Calculated properties

With PBEsol, we obtain for Hg replacing Al (4-fold site) in Ba5Al5Sn (#187) (substituted fraction x = 1/20) a density of states within about 0.4 eV of the Fermi energy of 0.490 states/eV per atom. Calculations on a neutral Ca vacancy in Ca2AuCu3Ge4 (#115) (30 atoms per supercell) with HSEsol yield a density of states within about 0.4 eV of the Fermi energy of 0.358 states/eV per atom. With LDA, we obtain for a neutral interstitial B atom in LiBa3Ta2O9 (#164) (30 atoms per supercell) a density of states within about 0.4 eV of the Fermi energy of 0.139 states/eV per atom. With HSE06, we obtain for a neutral Ti vacancy in ZrTi2V3C6 (P-1) (24-atom cell) a density of states within about 0.4 eV of the Fermi energy of 0.220 states/eV per atom. With r2SCAN, we obtain for Hf5Ti2C7 (#2) a density of states within about 0.4 eV of the Fermi energy of 0.133 states/eV per atom. With r2SCAN, we obtain for Sr2CaAu (Pnma) a density of states within about 0.4 eV of the Fermi energy of 0.876 states/eV per atom. Calculations on Sr2N2Cl (#15) with r2SCAN+D3(BJ)-ATM yield a density of states within about 0.4 eV of the Fermi energy of 0.368 states/eV per atom. Calculations on Ni substituting for Ta (site 2 of 2) in 4Hb-TaSe2 (P63/mmc) (1 in 12) with rVV10 yield a density of states within about 0.4 eV of the Fermi energy of 0.591 states/eV per atom, a spin polarization near the Fermi level of 1.94 % and a highest spin magnetic moment among all atomic sites of 0.817 μB.